Simulation summary

At the DFT-r2SCAN level, Ba₂RhZn₆ in P3̄m1 shows an average atomic basin volume of barium from Bader analysis of 27.8 Å³, an average atomic basin volume of rhodium from Bader analysis of 24.3 Å³ and an average atomic basin volume of zinc from Bader analysis of 21.7 Å³.